Compound & Symmetry & Functional & Remark & Bulk modulus [GPa] \\
\hline
orthorhombic CuInAl2Ga2O8 & Imm2, No. 44 & MACE-MPA-0 (machine-learned potential) & - & 162 \\
rhombohedral In4P3Sb & R3m, No. 160 & PET-OMat-S (machine-learned potential) & - & 50 \\
Zr2Sn & I4/mmm & PET-OMAD-S (machine-learned potential) & - & 102 \\
monoclinic Mg2Hg4Te5Se & Cm, No. 8 & PBEsol & - & 41 \\
tetragonal ZrGaZn2 & I4/mmm, No. 139 & PBEsol & - & 103 \\
rhombohedral TiTeHI & R3m, No. 160 & LDA & - & 42 \\
cubic Ni3RhSi8 & Pm-3m, No. 221 & PET-OMAD-S (machine-learned potential) & - & 156 \\
tetragonal LaMgSi & I41md, No. 109 & PBEsol & - & 61 \\
tetragonal SnGe2SiS8 & P-4, No. 81 & PET-OMat-S (machine-learned potential) & - & 17 \\
hexagonal CsZnAs & P-6m2, No. 187 & LDA & - & 38 \\
orthorhombic Zr2Ta2CoIrSi4 & C222, No. 21 & PBEsol & - & 183 \\
orthorhombic Ga2Al2P3Sb & Cmm2, No. 35 & PET-OMAD-S (machine-learned potential) & - & 71 \\
cubic Cs2CaMgF6 & Fm-3m, No. 225 & PET-MAD-S 1.6 (machine-learned potential) & - & 64 \\
SrMgF4 & I41/a & HSE06 & doubtful: the cell is unstable against strain in DFT & 62 \\
monoclinic LaNi3ZnAl & P2/m, No. 10 & PBEsol & - & 122 \\
rhombohedral MgCd6Se6Te & R3m, No. 160 & PBEsol & - & 49 \\